Calculated properties

[r²SCAN+U] MnVP2O7 (C2): ΔHf = -2.46 eV/atom
[r²SCAN+rVV10] Cs3SbS4·H2O (#14): ΔHf = -1.12 eV/atom
[r2SCAN meta-GGA] Zn2Ta2O7 (#15): ΔHf = -2.51 eV/atom
[r2SCAN meta-GGA] Tm-124 (Ba2TmCu4O8): ΔHf = -1.92 eV/atom
[r2SCAN meta-GGA] Ni21Zn2B6 (#225): ΔHf = -0.25 eV/atom
[r²SCAN+rVV10] Cs2RbBiCl6 (#14): ΔHf = -1.95 eV/atom
[r2SCAN meta-GGA] Pd6ScO8 (Fm-3m): ΔHf = -1.11 eV/atom
[r2SCAN meta-GGA] Y2ZrAu6 (#12): ΔHf = -0.74 eV/atom
[r2SCAN meta-GGA] Nd2W3O12 (neodymium tungstate) (#15): ΔHf = -2.84 eV/atom; vs experiment: formation enthalpy = -4580.6 kJ/mol
[r²SCAN+rVV10] BaAgScSe3 (#11): ΔHf = -1.69 eV/atom
[r2SCAN meta-GGA] Mg2CrPt9 (#123): ΔHf = -0.53 eV/atom
[r2SCAN meta-GGA] Ba2Pd4AgGa3 (P-4m2): ΔHf = -0.62 eV/atom
[r²SCAN+U+rVV10] Tl2AgMnCl5 (#36): ΔHf = -1.19 eV/atom
[r²SCAN+U] Rb3NpGe2O8 (#12): ΔHf = -2.30 eV/atom
[r2SCAN meta-GGA] NaTl(BF4)2 (#147): ΔHf = -3.00 eV/atom
[r2SCAN meta-GGA] SrWMnP2 (#119): ΔHf = -0.72 eV/atom
[r2SCAN meta-GGA] Ca2AuZn6 (#164): ΔHf = -0.34 eV/atom
[r2SCAN meta-GGA] Hf4MoPd (P4/mmm): ΔHf = -0.21 eV/atom
[r²SCAN+rVV10] HgAlSeBr (P3m1): ΔHf = -0.77 eV/atom
[r²SCAN+U] CaNpVO6 (#14): ΔHf = -3.01 eV/atom
[r2SCAN meta-GGA] ScNiPdAl (F-43m): ΔHf = -0.76 eV/atom
[r²SCAN+rVV10] Li2LaCeSe4 (P2/m): ΔHf = -1.93 eV/atom
[r²SCAN+U] TiVO4 (P21/c): ΔHf = -2.86 eV/atom
[r2SCAN meta-GGA] CaNi3RhC (#191): ΔHf = -0.15 eV/atom